First-principles data

ωB97M-V//ωB97X-D3(BJ) run on gas-phase ion-pair formation e⁻ + HfCp(OMe)2 → Hf(OMe)2⁺ + Cp⁻ + e⁻ (remark: not checked against measurements) finished: 0 K thermochemical limit for the reaction = 8.62 eV
r2SCAN run on α-Al2O3 (space group R-3c), P migration by the interstitial mechanism, path: the lowest for long-range travel, charge -1 (remark: a rival form or path lies close; not checked against measurements) finished: lowest principal value of the migration dipole tensor, P_saddle − ⟨P_ground⟩ with the ground state averaged over its orientations (positive when it dilates the lattice) = -1.1 eV, middle eigenvalue of ΔP = P_saddle − ⟨P_ground state⟩, with ⟨ ⟩ the average over orientations (positive for lattice expansion) = 5.2 eV, highest principal value of the activation elastic dipole tensor (saddle point minus orientation-averaged ground state, positive for expansion) = 24.2 eV
r2SCAN run on a-InGaZnO4 (low density, 5.53 g/cc), O atom (bonded to 1 In, 1 Ga and 1 Zn; 3.50 Å from the defect) at an O vacancy holding two H (charge 0; as two H on metals; the missing O was bonded to 1 Ga and 2 Zn; nearest metals Zn at 1.7 Å, Ga at 2.2 Å, Zn at 2.6 Å, Zn at 3.3 Å and Ga at 3.7 Å) (remark: not checked against measurements; a learned potential made the glass; includes a lasting rearrangement of the glass; with the core hole its sign may differ) finished: initial-state contribution to the O 1s binding energy shift from the average over O atoms in the defect-free film = -0.15 eV, initial-state chemical shift of the O 1s XPS binding energy from the same atom's defect-free value = 0.12 eV
r2SCAN run on amorphous gallium zinc oxide with an atomic Ga:Zn ratio of 1:2, Zn atom (bonded to 4 O and 1 H; to 4 O without the defect; 1.79 Å from the defect) at interstitial H (charge -1; as H on metal; nearest metals Zn at 1.6 Å, Zn at 1.8 Å, Ga at 2.8 Å, Ga at 2.9 Å and Ga at 3.1 Å) (remark: not checked against measurements; a learned potential made the glass; usually not the lowest form at this charge; without the cell's charged background, about 0.2 eV higher per unit of positive charge; with the core hole its sign may differ) finished: initial-state contribution to the Zn 1s binding energy shift from the average over Zn atoms in the defect-free film = 0.04 eV, initial-state chemical shift of the Zn 1s XPS binding energy from the same atom's defect-free value = -0.14 eV
r2SCAN ΔSCF on HSE06 geometries run on Si3N4 on Si(001), N atom (bonded to 3 Si at 1.74 to 1.76 Å; 5.9 Å from the defect's centre; 0.8 Å into the amorphous Si3N4 from the interface) at a Si vacancy with added 2 H (charge 0; 4.3 Å into the Si from the interface) in a stack (remark: atoms' shifts narrowly missed their lab check; one small model of the interface) finished: ΔBE(N 1s) vs. the interior mean of defect-free amorphous Si3N4 = -0.24 eV
r2SCAN+rVV10 run on HI adsorbed on the clean Ru(0001) surface, undissociated, 0.99 molecules/nm² (remark: at best metastable, as a reacted form is lower in r2SCAN+rVV10) finished: Bader net charge on the adsorbed molecule or its fragments = 0.11 e, work function change upon adsorption = -0.66 eV
HSE06 on r2SCAN geometries run on a-InGaZnO (In:Ga:Zn = 3:1:1), In atom (bonded to 6 O; 3.23 Å from the defect) at interstitial H (charge -1; as H on metal; nearest metals In at 1.9 Å, In at 2.0 Å, In at 2.7 Å, Zn at 2.9 Å and In at 3.2 Å) (remark: such values missed their lab check, which had only other elements; a learned potential made the glass; usually not the lowest form at this charge; includes a lasting rearrangement of the glass) finished: ¹¹⁵In quadrupolar coupling constant C_Q = 345 MHz
ωB97M-V//PBE0-D3(BJ) run on gas-phase reaction CH2C(OH)CHCO → CH2C(CH)OH + CO (remark: not checked against measurements; a species has a lower, rearranged form) finished: heat of reaction, ΔH, at 298 K = 289.3 kJ mol⁻¹
HSE06 ΔSCF on r2SCAN+rVV10 geometries run on hydroxylated monoclinic ZrO2(-111), with 4.5 bridging OH per nm², N atom (bonded to 2 H and C, and to Zr of the surface; donating an H bond to O) of intact adsorbed aniline, coverage 0.75 per nm² (remark: not checked against measurements; a bond of the surface opens) finished: N 1s core-level shift with respect to N bound to 2 H and C in gaseous aniline = -0.82 eV
HISS run on normal O site near the interface of an amorphous HfO2 film on amorphous In2O3, 0.5 Å into the amorphous In2O3 from interface 2, total charge +1, reaction: O-H → H on another O, sought towards the channel's middle (remark: one path at one site in one model; the products have a lower arrangement; not checked against measurements) finished: activation energy of the reverse reaction = 0.20 eV, ΔE_rxn = 0.28 eV
DD-PBE0 + transition-state theory with r2SCAN prefactors run on oxygen vacancy in amorphous In–Ga–Zn–O (In:Ga:Zn = 2:3:1), sample #3, 174 atoms (remark: a learned potential made the glass; not checked against measurements) finished: log10 D (cm²/s) at 100 °C, E_F at the CBM, with trapping in charge state 0 = -30.1, log10 D (cm²/s) at 200 °C, E_F at the CBM, with trapping in charge state 0 = -23.8, log10 D (cm²/s) at 300 °C, E_F at the CBM, with trapping in charge state 0 = -19.8, log10 D (cm²/s) at 400 °C, E_F at the CBM, with trapping in charge state 0 = -16.9
HSE06 run on monoclinic hafnium(IV) oxide (space group P21/c), S replacing O, q = +1, S = 1/2, 3-fold coordinated O site with a mean Hf–O distance of 2.08 Å, approximate C1 symmetry (remark: this charge is never the stable one) finished: net spin magnetization summed over all Hf sites = 0.02 electrons, net spin magnetization summed over all O sites = 0.43 electrons, net spin magnetization summed over all S sites = 0.55 electrons